Simulation summary

Crystal & Symmetry & Case & Theory & Remark & Static dielectric constant \\
\hline
AlGaPAs & P3m1 & 3 + 3 superlattice & GGA-PBEsol & doubtful & 12 \\
Th2N2BrCl & P21/m & superlattice, 2/2 stacking & GGA-PBEsol & - & 22 \\
AgNaCl2 & P4/mmm & superlattice, 1/1 stacking & GGA-PBEsol & - & 10 \\